First-principles data

## reconstructed m-HfO<sub>2</sub>(001) with S_O substitutions at 11.4 nm⁻², introduced after reconstruction of the bare surface, recoil ejection of Hf from the surface, kick along the outward normal to the Hf atom, which has 2 Hf-O and 5 Hf-S bonds to the surface and lies 1.36 Å below the highest atom, 1.06 nm² cell at 0 K, one trajectory after a recoil of 21.3 eV, the departing fragment being the kicked atoms with any ligands that hung on them, less any that have broken away
r2SCAN molecular dynamics results
sum of the atomic-sphere magnetic moments of the departing fragment at 89.97 fs: 0.00 μB
sum of the atomic-sphere magnetic moments of the departing fragment at 108.99 fs: 0.00 μB
sum of the atomic-sphere magnetic moments of the departing fragment at 129.56 fs: 0.00 μB
sum of the atomic-sphere magnetic moments of the departing fragment at 161.64 fs: 0.00 μB
sum of the atomic-sphere magnetic moments of the departing fragment at 260.75 fs: 0.00 μB
sum of the atomic-sphere magnetic moments of the departing fragment at 319.02 fs: 0.00 μB

## Si(111), with one H on each top Si atom, then modified (H replaced by Br: 5.2 per nm²), recoil ejection of SiBr from the surface, kick along the outward normal to the group SiBr as a whole, which has 3 Si-Si bonds to the surface and whose Si lies 2.23 Å below the highest atom, 1.15 nm² cell at 0 K, one trajectory after a recoil of 16.42 eV, the departing fragment being the kicked atoms with any ligands that hung on them, less any that have broken away
r2SCAN molecular dynamics results
sum of the atomic-sphere magnetic moments of the departing fragment at 9.63 fs: 0.00 μB
sum of the atomic-sphere magnetic moments of the departing fragment at 19.78 fs: 0.00 μB
sum of the atomic-sphere magnetic moments of the departing fragment at 30.3 fs: 0.00 μB
sum of the atomic-sphere magnetic moments of the departing fragment at 41.35 fs: 0.00 μB
sum of the atomic-sphere magnetic moments of the departing fragment at 54.94 fs: 0.00 μB
sum of the atomic-sphere magnetic moments of the departing fragment at 67.28 fs: 0.15 μB

## initially clean Al(111) with 4.8 Br atoms added per nm², recoil ejection of Br from the surface, kick along the outward normal to the Br atom, which has 1 Br-Al bond to the surface and is outermost, 0.83 nm² cell at 0 K, one trajectory after a recoil of 3.912 eV, the departing fragment being the kicked atoms with any ligands that hung on them, less any that have broken away
r2SCAN molecular dynamics results
sum of the atomic-sphere magnetic moments of the departing fragment at 194 fs: 0.09 μB
sum of the atomic-sphere magnetic moments of the departing fragment at 271.92 fs: 0.06 μB